Calculations on Ba3NiRu2Ir3Sb4As2 [C2] with r2SCAN+rVV10 yield a N(E) within ~0.4 eV of EF of 0.559 states/eV per atom.
Calculations on the (1 0 0) facet of orthorhombic Ca₂PtO₄ [#55] (5.7 Å thin film) with HSE06 yield an IP of 4.9 eV.
With PBEsol, we obtain for the (1 1 0) facet of tetragonal Nb₂Au₃ [#139] (4.1 Å thin film) a work function φ of 4.5 eV.
With LDA, we obtain for a film, in (110) orientation, of MoMn₂Al (thickness ≈ 8 Å) a work function φ of 4.7 eV.
Calculations on a neutral barium-site vacancy in tetragonal BaZnGa₂Al [#119] (supercell of 25 atoms) with r2SCAN+D3(BJ)+SOC yield a N(E) within ~0.4 eV of EF of 0.363 states/eV per atom.
Calculations on a germanium atom occupying an arsenic lattice site in monoclinic Co₂AsO₄Cl [#11] (sublattice concentration 1/4) with HISS yield a calculated energy gap between occupied and unoccupied states of 2.062 eV, a M_tot per cell of 25 Bohr magnetons and a largest local magnetic moment (spin contribution) of 3.082 Bohr magnetons.
Calculations on Sb substituting for V in VRh3 [Pm-3m] (1 in 8) with WC (remark: doubtful: it includes the strain energy of another functional's geometry) yield a ΔE_sub of 0.6 eV.
Calculations on α-Ti₃C₂Si with r2SCAN+D3(BJ)-ATM yield a N(E) within ~0.4 eV of EF of 0.294 states/eV per atom.
With r2SCAN, we obtain for Sc4Ru3Fe [I4/mmm] a N(E) within ~0.2 eV of EF of 0.589 states/eV per atom, a spin polarisation of the electronic states near the Fermi level of -12.14 % and a largest local magnetic moment (spin contribution) of 2.798 Bohr magnetons.
Calculations on Ir2Co3NiAl2 [Pmmm] with MACE-MPA-0 (machine-learned potential) yield an atomic volume of 13 Å^3/atom.
With RS-DDH, we obtain for monoclinic K₄LiCuAsSb [#8] a calculated band gap of 1.8 eV.
Calculations on SnPb2Si3C4Ge2 [P1] with PBEsol yield a N(E) within ~0.4 eV of EF of 0.261 states/eV per atom and an alloy formation enthalpy from the Cm parent compounds Sn₃Si₃C₄Ge₂ and Pb₃Si₃C₄Ge₂ of -11.42 meV atom⁻¹.